Computed values

r²SCAN+rVV10 predicts that (Zn, Ti)-codoped GaN in the rocksalt structure (8.33% and 8.33% of cation sites, respectively) (zero pressure, one Ga₄₀Zn₄Ti₄N₄₈ SQS) (remark: not checked against measurements) has a cell parameter a of 4.225 Å.
HSE06+D3(BJ)//r²SCAN+rVV10 gives 2-atom Mg cluster on H-passivated Si(111) with one H per surface Si atom (most stable cluster geometry obtained, surface reaction not included) (remark: the same calculation in r2SCAN+rVV10 missed its lab check) a cluster binding energy per atom vs. separated adatoms on the surface (positive = bound) of 0.12 eV, a detachment energy of one atom to an isolated adatom of 0.25 eV and an E_bind per atom, free-atom reference (positive = stable) of 0.42 eV.